Simulation summary

Calculations on trigonal Ta2CSe2 (space group P-3m1) with r2SCAN yield a G of 39 GPa and a Young's modulus E of 95 GPa.

Calculations on monoclinic VMoAl3Si (space group C2) with r2SCAN yield a G of 83 GPa and a Young's modulus E of 210 GPa.

Calculations on monoclinic Gd12Ga4O23 (space group Pm) with r2SCAN yield a G of 59 GPa and a Young's modulus E of 156 GPa.

With r2SCAN, we obtain for hexagonal LaAgSe (space group P63/mmc) a G of 28 GPa and a Young's modulus E of 72 GPa.

With r2SCAN, we obtain for 1T-manganese diselenide (space group P-3m1) a G of 13 GPa and a Young's modulus E of 34 GPa.

With r2SCAN, we obtain for Zr6Pd16Ga7 (space group Fm-3m) a G of 59 GPa and a Young's modulus E of 158 GPa.

With r2SCAN, we obtain for hexagonal RbSc9Zr4O2 (space group P-6m2) a G of 43 GPa and a Young's modulus E of 107 GPa.

With r²SCAN+U, we obtain for YFeSb2O6 (space group P-31c) a G of 18 GPa and a Young's modulus E of 45 GPa.

Calculations on orthorhombic CsBa16O16 (space group Cmmm) with r²SCAN+rVV10 yield a G of 13 GPa and a Young's modulus E of 32 GPa.

With r2SCAN, we obtain for monoclinic SrHf(AsO4)2 (space group C2/m) a G of 38 GPa and a Young's modulus E of 94 GPa.

With r2SCAN, we obtain for trigonal Hf4Zr2TlPbB10 (space group P3m1) a G of 118 GPa and a Young's modulus E of 283 GPa.

Calculations on tetragonal TbThPd (space group P42/mcm) with r2SCAN yield a G of 19 GPa and a Young's modulus E of 52 GPa.

With r2SCAN, we obtain for tetragonal Sc3Zr4Pd4 (space group I4/mmm) a G of 34 GPa and a Young's modulus E of 93 GPa.

Calculations on cubic Y6Pd16Al7 (space group Fm-3m) with r2SCAN yield a G of 49 GPa and a Young's modulus E of 130 GPa.

Calculations on triclinic Mg3HfBe2B26 (space group P-1) with r2SCAN yield a G of 160 GPa and a Young's modulus E of 369 GPa.

With r2SCAN, we obtain for RbBaSbO4 (space group Pnma) a G of 13 GPa and a Young's modulus E of 35 GPa.